First-principles data

With DFT (r2SCAN), we obtain for KGaF4 (I-4m2) an average electron effective mass of 0.67 m_0.
Calculations on Cu2BaO2 (I4_1/amd, No. 141) (biaxially strained by -3% in the (100) plane) with PW91 yield an average electron effective mass of 0.34 m_0.
Calculations on Na2O (Pnma) (+3% uniaxial strain along [100]) with DFT (r2SCAN) yield an average electron effective mass of 0.34 m_0.
With DFT-PBE, we obtain for ordered Cd0.25Zn0.75S (P3m1, No. 156) an average electron effective mass of 0.16 m_0.
With DFT-PBE, we obtain for YGa2AlN4 (Cm) an average electron effective mass of 0.20 m_0.
With PBE+D3(BJ), we obtain for InGa3Se3S (P3m1) (+1.5% uniaxial strain along [0001], other dimensions held) an average electron effective mass of 0.12 m_0.
With rev-vdW-DF2, we obtain for CdGe2I6 (P-3m1, No. 164) (under +0.75% shear between [11-20] and [1-100]) (remark: doubtful) an average electron effective mass of 0.63 m_0.
With GLLB-SC, we obtain for Zn4SSe2Te (Pmm2) (+2% uniaxial strain along [100]) an average electron effective mass of 0.14 m_0.
Calculations on Sc4Y3N7 (C2/m, No. 12) (C2/m configuration, 48% heteroatomic pairs) with DFT (r2SCAN) (remark: doubtful) yield an average electron effective mass of 0.23 m_0.
Calculations on ordered AlP0.5As0.5 (P-4m2, No. 115) with DFT (LDA) (remark: doubtful) yield an average electron effective mass of 0.32 m_0.
Calculations on ordered Mg0.5Cd0.5Te (R3m, No. 160) (under biaxial strain of -3% in the (0001) plane, other dimensions fixed) with GLLB-SC yield an average electron effective mass of 0.15 m_0.
Calculations on In6GaP7 (R3m, No. 160) (biaxially strained by -0.8% in the (0001) plane) with DFT (r2SCAN) yield an average electron effective mass of 0.11 m_0.
With DFT-PBE, we obtain for InScSiGeO7 (P1, No. 1) (biaxially strained by -2.4% in the (001) plane) an average electron effective mass of 0.45 m_0.
With PBE+D3(BJ), we obtain for ScB7N8 (Cm, No. 8) (remark: doubtful) an average electron effective mass of 3.45 m_0.
Calculations on InSc2AlN4 (I4/mmm, No. 139) with DFT-PBE yield an average electron effective mass of 0.31 m_0.
With DFT-PBE, we obtain for KRbBrI (P4/mmm, No. 123) an average electron effective mass of 0.37 m_0.